Calculated properties

## gallium nitride, Au atom occupying a Ga lattice site, net spin 2 μB at charge 0 and 1 μB at charge -1
HISS results
remark: such values missed their lab check
relaxation energy in charge state 0, from the equilibrium geometry of charge state -1: 0.48 eV
S (q = 0, from the q = -1 geometry): 18
effective phonon energy ħΩ in charge state 0, along the 0/-1 configuration coordinate: 20 meV
relaxation energy in charge state -1, from the equilibrium geometry of charge state 0: 0.49 eV
S (q = -1, from the q = 0 geometry): 18
effective phonon energy ħΩ in charge state -1, along the 0/-1 configuration coordinate: 21 meV

## amorphous Ta2O5 with 4.7 OH per 100 Å² of surface, inhibitor layer of aniline (bound by aniline + OH* → C6H6N* + H2O), 1.27 nm² cell
rev-vdW-DF2//r²SCAN+rVV10 results
remark: r2SCAN+rVV10 missed its lab check on layers' densities and losses; one patch of a glass that a learned potential made; the full layer is unfavourable at 200 °C and 100 Pa; the slab has a lower form
mean reaction energy of the molecules added between 3.1 and 3.9 per nm²: 0.34 eV